Simulation summary

HSE06@PBE predicts that ordered Mg$_{0.5}$Zn$_{0.5}$F$_2$ (Cmmm) (+1.6% axial strain along [010] at fixed cross-section) has a theoretical energy gap of 7.66 eV.